First-principles data

When Sc4AgIn3 (P4/mmm, No. 123) is calculated with DFT-r2SCAN, the reflectance at 450 nm is 50 %, the reflectance at 550 nm is 50 %, the reflectance at 633 nm is 49 % and the reflectance at 650 nm is 50 %.
We ran DFT-r2SCAN on Hf2ZrB6 (P6/mmm, No. 191) and found that its reflectance at 450 nm is 51 %, its reflectance at 550 nm is 51 %, its reflectance at 633 nm is 53 % and its reflectance at 650 nm is 54 %.
When Sc6NiSn2 (P-62m, No. 189) is calculated with DFT-r2SCAN, the reflectance at 450 nm is 42 %, the reflectance at 550 nm is 44 %, the reflectance at 633 nm is 38 % and the reflectance at 650 nm is 40 %.
We ran DFT-r2SCAN on LaRh4Bi (F-43m) and found that its reflectance at 450 nm is 53 %, its reflectance at 550 nm is 67 %, its reflectance at 633 nm is 68 % and its reflectance at 650 nm is 67 %.
We ran DFT-r2SCAN on TbCuSi (P6_3/mmc, No. 194) and found that its reflectance at 450 nm is 30 %, its reflectance at 550 nm is 46 %, its reflectance at 633 nm is 61 % and its reflectance at 650 nm is 61 %.
When Pt2GaSe3 (P-3m1) is calculated with r2SCAN+rVV10, the reflectance at 450 nm is 52 %, the reflectance at 550 nm is 50 %, the reflectance at 633 nm is 51 % and the reflectance at 650 nm is 52 %.
When W2MoAl (P42/mmc) is calculated with DFT-r2SCAN, the reflectance at 450 nm is 55 %, the reflectance at 550 nm is 58 %, the reflectance at 633 nm is 57 % and the reflectance at 650 nm is 57 %.
We ran DFT-r2SCAN on Y3Sc3CuTe2 (P-62m) and found that its reflectance at 450 nm is 39 %, its reflectance at 550 nm is 47 %, its reflectance at 633 nm is 47 % and its reflectance at 650 nm is 48 %.